Simulation summary

Experiment gives YAs (Fm-3m) a = 5.796 Å (NaCl structure) and a density of 5.59 g/cm³ (298 K). Within GGA-PBE, rocksalt yttrium arsenide (space group #225) is found to have a lattice parameter along the a axis of 5.821 angstrom, a calculated density of 5.518 g/cc, a mean nearest-neighbour distance of 2.910 angstrom and a min. internuclear distance of 2.910 angstrom.
Within rVV10, a sheet of PbZnO2 (space group P4mm) (3 layers) (remark: doubtful) is found to have an EA of 4.55 eV.
A neutral H vacancy defect (Vac_H) (site 2 of 2) in lithium hydrosulfide (space group #26) (vs. pure elements, 24 atoms/cell) was studied in SevenNet-0 (machine-learned potential), where its formation energy equals 1.18 eV.
Within PBE+D3(BJ), MoTaS2Se2 (space group P-6m2) (remark: doubtful) is found to have a density of states within about 0.4 eV of the Fermi energy of 0.397 states/eV per atom.
Mn₂FeNi (space group #99) was studied in GGA-PBEsol (remark: doubtful), where its mean atomic volume equals 10.5 Å^3/atom.
Within GGA-PBE, a substitutional Bi impurity at the Zr site (Bi_Zr) in Zn₄ZrSb₂As₂ (space group #123) (1 out of 4) is found to have a density of states within about 0.4 eV of the Fermi energy of 0.249 states/eV per atom.
AuCuSnBi (space group P3m1) was studied in DFT-LDA, where its density of states within about 0.2 eV of the Fermi energy equals 0.431 states/eV per atom and its average Fermi velocity equals 8.295 10⁵ m/s.
Within GGA-PBEsol, the (100) surface of HfNi2Si2 (space group I4/mmm) (3.8 Å film) is found to have a density of states within about 0.2 eV of the Fermi energy of 0.573 states/eV per atom.
The (100) face of ThCu₂Ge₂ (space group #139) (film thickness 8.3 Å) was studied in GGA-PBEsol, where its density of states within about 0.2 eV of the Fermi energy equals 0.504 states/eV per atom.
Within HSE03, a neutral S vacancy defect (Vac_S) (site 3 of 3) in ordered WSe₁.₂₅S₀.₇₅ (space group #8) (calculated in a cell of 24 atoms) is found to have a calculated largest gap near EF of 0.777 eV and a calculated occupied-unoccupied gap of 0.777 eV.
aluminum monoxycarbide (space group #46) was studied in PET-OMat-S (machine-learned potential), where its mean atomic volume equals 11.6 Å^3/atom.
Within HSE06+D3(BJ)-ATM, the (110) face of HfPtS₂Se₂ (space group #44) (film thickness 10.6 Å) is found to have a calculated Eg^dir of 0.985 eV.